Calculated properties

Formula; Space group; Method; Result
ZnMnCr2O6; R3, no. 146; r²SCAN+U; site-resolved magnetic moment (Mn) 2.79 μB
C12H8Eu2N4O14; C2/c, no. 15; r²SCAN+rVV10; site-resolved magnetic moment (Eu) 5.97 μB
PbCuF6; P-1; DFT (r2SCAN); site-resolved magnetic moment (Cu) 0.80 μB
LiAmO2; Pnma, no. 62; DFT (r2SCAN); site-resolved magnetic moment (Am) 5.37 μB